First-principles data

AlSe₃TeTlZn in P1, (001) plane strained biaxially by -1.5% / PBEsol / volume: 26.6 Å³/atom
calcium tin phosphide Ca₄SnP in P4/mmm / LDA / volume: 28.9 Å³/atom